According to r²SCAN, InAgRb$_2$F$_6$ [Fm-3m, no. 225] has an electron band mass of 0.46 m₀.

According to rSCAN, Ge3Sn3N8 [R-3m] (+1% biaxial strain in the (11-20) plane) has an electron band mass of 0.14 m₀.

According to r²SCAN, BaGa2ZrO6 [P4/mmm] has an electron band mass of 0.68 m₀.

At the WC level, KLaSn2O6 [P4/mmm] shows an electron band mass of 0.17 m₀.

According to r²SCAN, tetragonal perovskite strontium zirconate has an electron band mass of 0.69 m₀.

According to GGA-PBE, NbTaLi$_2$S$_6$ [R3, no. 146] has an electron band mass of 0.56 m₀.

According to PBE+D3, GaZn$_2$AgO$_4$ [P2/m, no. 10] has an electron band mass of 0.35 m₀.

At the r²SCAN level, sodium bismuth titanate [C2/m, no. 12] (under biaxial strain of +1% in the (100) plane) shows an electron band mass of 1.65 m₀.

According to r²SCAN+D4, GaAlCu$_2$O$_4$ [Imm2, no. 44] has an electron band mass of 0.57 m₀.

At the rev-vdW-DF2 level, Ge2SSe [Amm2] shows an electron band mass of 0.25 m₀.

According to PBE+D3(BJ), K2NaAlF6 [Fm-3m] (-1% biaxial strain in the (111) plane) has an electron band mass of 0.53 m₀.

At the DFT-LDA level, MgZn3O4 [P3m1] (+2.4% biaxial strain in the (0001) plane) shows an electron band mass of 0.19 m₀.

According to GGA-PBE, AlSc$_5$N$_6$ [C2/m, no. 12] (uniaxial strain ∥ [100]: +0.5%) (remark: doubtful: the gap is so narrow that the bands may be inverted) has an electron band mass of 0.26 m₀.

According to GGA-PBEsol, bronze-phase titanium dioxide (under biaxial strain of +1.5% in the (001) plane) has an electron band mass of 2.40 m₀. Measurements on unstrained TiO2 (anatase, I41/amd) find an electron mass of 1 m_e (single crystal).

According to GGA-PBEsol, Sn$_3$PbBa$_2$O$_9$ [P4/mmm, no. 123] (uniaxial strain ∥ [100]: +1%) has an electron band mass of 0.19 m₀.

At the optB88-vdW level, InScSi$_2$O$_7$ [C2, no. 5] (pressurized to 12 GPa) shows an electron band mass of 0.55 m₀.

At the vdW-DF-cx level, lithium metavanadate [R-3, no. 148] (remark: doubtful) shows an electron band mass of 2.29 m₀.

According to LAK, GeSiO4 [P-6m2] (at 4 GPa) has an electron band mass of 0.55 m₀.

At the revTPSS level, Al$_2$Mg$_3$N$_4$ [C2/c, no. 15] (uniaxial strain ∥ [100]: -1.2%) shows an electron band mass of 0.27 m₀.

At the DFT-LDA level, Cd$_5$S$_3$Se$_2$ [R3m, no. 160] shows an electron band mass of 0.07 m₀.

According to r²SCAN, In$_2$Al$_3$YN$_6$ [P3m1, no. 156] has an electron band mass of 0.51 m₀.

According to r²SCAN+D3(BJ), ScB$_6$N$_7$ [Fmm2, no. 42] (at the lattice parameters of AlB$_6$N$_7$) has an electron band mass of 0.70 m₀.

According to r²SCAN, a 2D form of bismuth sulfide (at the lattice parameters of Bi$_2$Se$_3$) has an electron band mass of 0.20 m₀.

According to DFT-LDA, LiAsI$_4$ [C2/m, no. 12] has an electron band mass of 0.33 m₀.

At the LAK level, GaInZnTe$_4$ [C2, no. 5] (under biaxial strain of +1.5% in the (001) plane) (remark: doubtful) shows an electron band mass of 0.25 m₀.

At the r²SCAN+rVV10 level, ScBN$_2$ [Aem2, no. 39] (at the lattice parameters of GaBN$_2$) shows an electron band mass of 0.50 m₀.

At the GGA-PBEsol level, Zr$_2$SrBaO$_6$ [Imm2, no. 44] (pressurized to 8 GPa) shows an electron band mass of 0.64 m₀.

At the PBE+D3(BJ) level, ScSb$_3$SeTe$_5$ [Cm, no. 8] shows an electron band mass of 0.24 m₀.

According to mBJ, CsLiZnF4 [P4/mmm] (at 8 GPa) has an electron band mass of 0.72 m₀.

At the GGA-PBE level, Sn2Pt2S7Se [Cm] shows an electron band mass of 0.46 m₀.

At the DFT-LDA level, rhombohedral lanthanum gallate [R-3c, no. 167] shows an electron band mass of 0.47 m₀.

At the DFT-LDA level, lithium niobite (LiNbO$_2$) (under biaxial strain of +2% in the (0001) plane) shows an electron band mass of 1.53 m₀.